Simulation summary

compound & case & functional & remark & energy change on adsorption of the intact molecule (negative if bound) [eV] \\
\hline
bare Ru(0001) slab & tricarbonyl(1,3-cyclohexadiene)ruthenium adsorbed on a full inhibitor layer of butylphosphonic acid (bound by BuPO3H2 → PC4H10O3* + ½ H2; 5.7 per nm²), less one molecule per cell,, 1.57 nm² cell & rev-vdW-DF2//r²SCAN+rVV10 & not checked against measurements; the reference layer relaxed to a lower form & -0.43 \\
a-Si₃N₄ with 4.3 NH₂/nm² and 4.3 NH/nm² & tetrakis(dimethylamido)hafnium adsorbed on a full inhibitor layer of HCOOH (bound by HCOOH + NH2* → CHO2* + NH3; 4.3 per nm²), less one molecule per cell,, 1.16 nm² cell & rev-vdW-DF2//r²SCAN+rVV10 & not checked against measurements; one patch of a glass that a learned potential made; the slab has a lower form & -0.94 \\
amorphous SiO₂ with 4.1 OH/nm² & HfI4 adsorbed on a full inhibitor layer of butylphosphonic acid (bound by BuPO3H2 + OH* → PC4H10O3* + H2O; 3.4 per nm²), less one molecule per cell,, 1.45 nm² cell & ωB97M-V//r²SCAN+rVV10 & not checked against measurements; one patch of a glass that a learned potential made; the slab has a lower form & -2.63 \\
bare W(110) slab & HfCl4 adsorbed on a full inhibitor layer of diethyl sulfide (bound by Et2S → C2H5S* + C2H5*; 2.7 per nm²), less one molecule per cell,, 1.48 nm² cell & r²SCAN+rVV10 & not checked against measurements & -2.40 \\